LDA predicts that the (110) surface of In in Im-3m (16.2 Å film) has a density of states within about 0.2 eV of the Fermi energy of 0.530 states/eV per atom.
PBE predicts that the Mo1 N2 Nb1 (112̄0) surface in P6̄m2, No. 187 (5.8 Å film) has a density of states within about 0.2 eV of the Fermi energy of 0.552 states/eV per atom.
r²SCAN gives the Te (100) surface in Cmmm, No. 65 (11.3 Å film) (remark: doubtful) a density of states within about 0.2 eV of the Fermi energy of 0.456 states/eV per atom.
PBE predicts that the Al6 Ni1 Ru1 (112̄0) surface in P6̄m2, No. 187 (4.2 Å film) has a density of states within about 0.2 eV of the Fermi energy of 0.368 states/eV per atom.
optB88-vdW gives the Bi2 Sr1 Zr1 (112̄0) surface in R3̄m, No. 166 (6.5 Å film) a density of states within about 0.2 eV of the Fermi energy of 0.908 states/eV per atom.
rVV10 gives a 2D slab of Ni3 Te8 V1 in C2/m, No. 12 (2 layers) a density of states within about 0.2 eV of the Fermi energy of 0.611 states/eV per atom, a spin polarization near EF of 18.50 % and a maximum local spin moment of 1.518 Bohr magnetons.
PBEsol gives the Ge1 Hf2 Si3 (100) surface in C2, No. 5 (6.6 Å film) a density of states within about 0.2 eV of the Fermi energy of 0.520 states/eV per atom.
vdW-DF-C09 predicts that the Au1 Cu4 (101̄1) surface in R3̄m, No. 166 (4.6 Å film) has a density of states within about 0.2 eV of the Fermi energy of 0.276 states/eV per atom.